Simulation summary

a-SiO2 with a surface OH coverage of 4.1 per nm², reaction O-H* + B2H6 → O-BH2* + BH3* + H2 (with further changes of bonds), surface cell area 1.45 nm², p = 10 Pa | transition-state theory on HSE06-D3(BJ)//r²SCAN+rVV10 (remark: r2SCAN+rVV10 missed its lab check on sticking probabilities; one patch of a glass that a learned potential made; other bonds change too; the slab has a lower form) | Arrhenius activation energy for reaction from the adsorbed state (250 °C) 0.93 eV | lg(k/s⁻¹) for the reaction starting from the adsorbed state, 250 °C 2.1 | base-10 logarithm of the reverse rate coefficient in s⁻¹ at 250 °C 3.5 | log10 of the reaction probability per impingement at T = 250 °C -9.2
bare Ru(0001), reaction Ru(chd)(CO)3 → Ru(chd)(CO)2* + CO* (Ru(chd)(CO)3 = tricarbonyl(1,3-cyclohexadiene)ruthenium) at a full inhibitor layer of 3-hexyne (bound by hexyne → C6H9* + ½ H2; 3.2 per nm²), 1.57 nm² cell, gas at 10 Pa | transition-state theory on r²SCAN+rVV10 (remark: not checked against measurements; a higher saddle may lie on the way; from a constrained structure, not a true saddle; with estimated vibrations) | Arrhenius activation energy for reaction from the adsorbed state (250 °C) 1.40 eV | log10 of the prefactor of the reaction from the adsorbed state in s⁻¹ at 250 °C 10.2 | lg(k/s⁻¹) for the reaction starting from the adsorbed state, 250 °C -3.2 | base-10 logarithm of the reverse rate coefficient in s⁻¹ at 250 °C -2.1 | log10 of the reaction probability per impingement at T = 250 °C -17.3
a-Al2O3 with a surface OH coverage of 7.2 per nm², reaction OH* + Si(nBu)(OH)3 → C4H11O3Si* + H2O (Si(nBu)(OH)3 = butyltrihydroxysilane), surface cell area 1.11 nm², p = 10 Pa | transition-state theory on ωB97M-V//r²SCAN+rVV10 (remark: r2SCAN+rVV10 missed its lab check on sticking probabilities; one patch of a glass that a learned potential made; the slab has a lower form; with estimated vibrations) | Arrhenius activation energy for reaction from the adsorbed state (250 °C) 0.60 eV | lg(k/s⁻¹) for the reaction starting from the adsorbed state, 250 °C 7.9 | base-10 logarithm of the reverse rate coefficient in s⁻¹ at 250 °C 12.8 | log10 of the reaction probability per impingement at T = 250 °C -0.1
H-terminated Si(100)-(2×1), one H per surface dimer atom, reaction Si-H* + SiHCl3 → Si-Cl* + SiH2Cl2, surface cell area 1.18 nm², p = 10 Pa | transition-state theory on optB88-vdW//r²SCAN+rVV10 (remark: r2SCAN+rVV10 missed its lab check on sticking probabilities) | Arrhenius activation energy for reaction from the adsorbed state (250 °C) 1.48 eV | lg(k/s⁻¹) for the reaction starting from the adsorbed state, 250 °C -1.8 | base-10 logarithm of the reverse rate coefficient in s⁻¹ at 250 °C -1.6 | log10 of the reaction probability per impingement at T = 250 °C -14.8
amorphous Si3N4 with surface densities of 4.3 NH2 and 4.3 NH per nm², reaction N-H* + Si(nPr)(OMe)3 → N-Si(nPr)(OMe)2* + MeOH (Si(nPr)(OMe)3 = trimethoxy(propyl)silane), surface cell area 1.16 nm², p = 10 Pa | transition-state theory on ωB97M-V//r²SCAN+rVV10 (remark: r2SCAN+rVV10 missed its lab check on sticking probabilities; its edge-sharing tetrahedra may be unusually reactive; one patch of a glass that a learned potential made; the slab has a lower form) | Arrhenius activation energy for reaction from the adsorbed state (250 °C) 1.42 eV | lg(k/s⁻¹) for the reaction starting from the adsorbed state, 250 °C -2.7 | base-10 logarithm of the reverse rate coefficient in s⁻¹ at 250 °C -1.0 | log10 of the reaction probability per impingement at T = 250 °C -13.6
hydroxylated m-ZrO2(-111) slab carrying 4.5 bridging OH per nm², reaction MoCl5 → MoCl4* + Cl* at a full inhibitor layer of bis(dimethylamino)dimethylsilane (bound by SiMe2(NMe2)2 + H* → SiC4H12N* + C2H7N; 2.3 per nm²), less one molecule per cell,, surface cell area 1.33 nm², p = 10 Pa | transition-state theory on optB88-vdW//r²SCAN+rVV10 (remark: not checked against measurements; from a constrained structure, not a true saddle; with estimated vibrations) | Arrhenius activation energy for reaction from the adsorbed state (400 °C) 0.82 eV | lg(k/s⁻¹) for the reaction starting from the adsorbed state, 400 °C 7.5 | log10 of the site-normalized forward reaction rate in s⁻¹ at 400 °C, treating the reaction as irreversible 4.1
clean (100)-oriented TiN surface, reaction MoO2Cl2 → MoO2Cl* + Cl* at a full inhibitor layer of acetylacetone (enol) (bound by Hacac → C5H7O2* + ½ H2; 3.4 per nm²), less one molecule per cell,, surface cell area 1.78 nm², p = 10 Pa | transition-state theory on optB88-vdW//r²SCAN+rVV10 (remark: not checked against measurements; from a constrained structure, not a true saddle; its electronic state is in doubt; the adsorbed precursor is ionized, so this holds only at about one per cell; the rate leaves out the wait in a deeper state, so may be far too fast; the top may be a constrained point on the way into the layer; with estimated vibrations) | Arrhenius activation energy for reaction from the adsorbed state (400 °C) 0.22 eV | lg(k/s⁻¹) for the reaction starting from the adsorbed state, 400 °C 10.5
OH-terminated a-MoO3 (4.1 OH/nm²) as a model for molybdenum native oxide, reaction O-H* + Si(nPr)(OMe)3 → O-Si(nPr)(OMe)2* + MeOH (Si(nPr)(OMe)3 = trimethoxy(propyl)silane), surface cell area 1.46 nm², p = 10 Pa | transition-state theory on r²SCAN+rVV10 (remark: this method missed its lab check on sticking probabilities; a lower path may exist; one patch of a glass that a learned potential made) | Arrhenius activation energy for reaction from the adsorbed state (250 °C) 0.99 eV | log10 of the prefactor of the reaction from the adsorbed state in s⁻¹ at 250 °C 11.9 | lg(k/s⁻¹) for the reaction starting from the adsorbed state, 250 °C 2.4 | base-10 logarithm of the reverse rate coefficient in s⁻¹ at 250 °C 4.2 | log10 of the reaction probability per impingement at T = 250 °C -7.6
bare Mo(110) slab, reaction Mo(CO)6 → Mo(CO)5* + CO* at a full inhibitor layer of butylamine (bound by BuNH2 → C4H10N* + ½ H2; 5.9 per nm²), surface cell area 1.54 nm², p = 10 Pa | transition-state theory on optB88-vdW//r²SCAN+rVV10 (remark: not checked against measurements; from a constrained structure, not a true saddle; the inhibitors move aside, over an unknown barrier; the top may be a constrained point on the way into the layer; with estimated vibrations) | Arrhenius activation energy for reaction from the adsorbed state (250 °C) 3.63 eV | lg(k/s⁻¹) for the reaction starting from the adsorbed state, 250 °C -25.6 | log10 of the reaction probability per impingement at T = 250 °C -38.4
a-HfO2 with a surface OH coverage of 6.7 per nm², reaction C5H13O3Si* + H2O → C5H14O3Si + OH* at a full inhibitor layer of trimethoxy(propyl)silane (bound by Si(nPr)(OMe)3 + H* → SiC5H13O2* + CH4O; 2.5 per nm²), surface cell area 1.19 nm², p = 10 Pa | transition-state theory on rev-vdW-DF2//r²SCAN+rVV10 (remark: r2SCAN+rVV10 missed its lab check on layers' densities and losses; one patch of a glass that a learned potential made) | Arrhenius activation energy for reaction from the adsorbed state (250 °C) 0.70 eV | lg(k/s⁻¹) for the reaction starting from the adsorbed state, 250 °C 5.1 | base-10 logarithm of the reverse rate coefficient in s⁻¹ at 250 °C 9.6 | log10 of the reaction probability per impingement at T = 250 °C -6.7
H-passivated 4H-SiC(0001) with one H atom per top-layer Si, reaction Si-H* + MoOCl4 → Si-Cl* + MoHOCl3, surface cell area 0.98 nm², p = 10 Pa | transition-state theory on optB88-vdW//r²SCAN+rVV10 (remark: r2SCAN+rVV10 missed its lab check on sticking probabilities; an electron probably moves on adsorption; on the hexagonally stacked one of this polytype's two terraces; with estimated vibrations) | Arrhenius activation energy for reaction from the adsorbed state (250 °C) 1.80 eV | lg(k/s⁻¹) for the reaction starting from the adsorbed state, 250 °C -5.3
bare W(110) slab, reaction C4H10O3P* + H2O → BuPO3H2 + OH* at a full inhibitor layer of butylphosphonic acid (bound by BuPO3H2 → PC4H10O3* + ½ H2; 5.4 per nm²), surface cell area 1.48 nm², p = 10 Pa | transition-state theory on rev-vdW-DF2//r²SCAN+rVV10 (remark: r2SCAN+rVV10 missed its lab check on layers' densities and losses) | Arrhenius activation energy for reaction from the adsorbed state (250 °C) 1.07 eV | lg(k/s⁻¹) for the reaction starting from the adsorbed state, 250 °C 2.8 | log10 of the reaction probability per impingement at T = 250 °C -14.0